PBEsol run on monoclinic RuCo2CuAl4 intermetallic (C2/m), Ir at the Co position, 1 in 8 finished: density of states within about 0.4 eV of the Fermi energy = 0.396 states/eV per atom
SOGGA11 run on tetragonal SrHg2In2 intermetallic (I4/mmm), Sn at the In position, 1 in 10 (remark: doubtful: it includes the strain energy of another functional's geometry) finished: ΔE_sub = -0.07 eV
r²SCAN run on La2Pt3InGa4 (P-4m2), neutral Ga-on-La antisite, 30-atom cell, from the pure elements finished: formation energy E_f = 4.21 eV
HSE06 run on trigonal barium lanthanum tin oxide Ba3LaSn2O9 (P-3m1), In at the Sn position, 1 in 4 finished: ΔE_sub = 2.96 eV